Calculated properties

outward F diffusion at Al-terminated θ-CuAl$_{2}$(001) (least strongly bound atom of the F adlayer (5.5 nm⁻², 4 per cell), from its lowest-energy site within 2.15 Å below the surface to its lowest-energy adsorption site, other adatoms remaining on the surface) was studied in r2SCAN+rVV10 on rescaled rev-vdW-DF2 geometries (remark: not checked against measurements; the saddle leads to a state with another adatom moved), where its overall activation barrier E$_{a}$ (not ZPE-corrected) equals 0.72 eV.
Within HSE06-D3(BJ)//r2SCAN+rVV10, the reaction O-H* + Ti(OiPr)4 → O-Ti(OiPr)3* + iPrOH (first ligand exchange) on amorphous Ta2O5 with 4.7 OH per nm² (1.27 nm² cell) (remark: r2SCAN+rVV10 missed its lab check on barriers; one patch of a glass that a learned potential made; the path ends above the lowest product, and the step's own rise may be far lower) is found to have a maximum uphill energy along the full pathway through desorption, from any state to any later one of 1.15 eV.
Within rev-vdW-DF2, outward hydrogen transport at the (100)-oriented copper surface (least strongly bound atom of the H adlayer (10.2 nm⁻², 6 per cell), from its lowest-energy site within 2.15 Å below the surface to its lowest-energy adsorption site, other adatoms remaining on the surface) (remark: not checked against measurements; a host atom moved far off its site; metastable, as a structure with another adatom moved lies lower; the saddle leads to a state with another adatom moved) is found to have an overall activation barrier E$_{a}$ (not ZPE-corrected) of 0.00 eV.
The ligand transfer F* + Ga(NMe2)3 → NMe2* + GaF(NMe2)2, which hands NMe2 to the added Al atom (originally bonded to 5 F) on AlF$_{3}$/α-AlF$_{3}$(01$\bar{1}$2) with one AlF$_{3}$ unit added (surface area of 1.92 nm² per cell) was studied in RPBE//r2SCAN+rVV10 (remark: r2SCAN+rVV10 missed its lab check on barriers; a higher saddle may lie on the way; the product has a lower form; the saddle may be that of another motion), where its effective activation energy E$_{a}$,eff (largest uphill climb from any state to a later one, desorption included) equals 1.09 eV.
The ligand transfer F* + BCl3 → Cl* + BFCl2, which hands Cl to a top Ga atom (originally bonded to 3 F and 2 O) on fluorinated β-Ga$_{2}$O$_{3}$(010) with 11.6 F/nm² (surface area of 1.37 nm² per cell) was studied in rev-vdW-DF2//r2SCAN+rVV10 (remark: r2SCAN+rVV10 missed its lab check on barriers; a higher saddle may lie on the way; a more strongly bound state lies off this path; no saddle was found; the ligand ends on another atom; the surface is metastable, as it has a lower form), where its effective activation energy E$_{a}$,eff (largest uphill climb from any state to a later one, desorption included) equals 0.37 eV.
The reaction GeH3(g) + H* → GeH4(g) (abstraction by a radical) at a surface Ge atom on H-passivated Ge(110) (A = 1.36 nm² per surface cell) was studied in HSE06-D3(BJ)//r2SCAN+rVV10 (remark: r2SCAN+rVV10 missed its lab check on barriers; no saddle was found), where its maximum uphill energy along the full pathway through desorption, from any state to any later one equals 0.25 eV.
Within RPBE//r2SCAN+rVV10, the etch step *PH2 + *PH → *P + PH3(g) (PH3 forming from PH2 and a neighbouring PH; once the site has reacted with 3 HF) on bare InP(110) (1.47 nm² cell) (remark: not checked against measurements; a better way to the gas may need less; a higher saddle may lie on the way; the initial surface may have a lower form; the reference surface relaxed to a lower form; the saddle covers only a later part of the step) is found to have an effective activation energy E$_{a}$,eff (largest uphill climb from any state to a later one, desorption included) of 0.86 eV.
The ligand transfer F* + Sn(acac)2 → acac* + SnF(acac), which hands acac to a top Hf atom (originally bonded to 6 F) on HfF4(100) (1.52 nm² cell) was studied in r2SCAN+rVV10 (remark: this method missed its lab check on barriers; a lower path may exist; a more strongly bound state lies off this path; no saddle was found), where its effective activation energy E$_{a}$,eff (largest uphill climb from any state to a later one, desorption included) equals 0.64 eV.